Computed values

Formula & Space group & Case & Functional & E_ads(H) with this run's functional [eV] \\
\hline
Zr2GeAs3 & Pmc21 & (010) surface & r2SCAN & -0.53 \\